DFT results

Q: What does DFT-r2SCAN give for Li₂BaSrB₆S₁₂ in P1 (remark: doubtful: it includes the strain energy of another functional's geometry)?
A: The energy of mixing from LiBaB3S6 and LiSrB3S6 in the Cc structure is 0.303 meV/atom.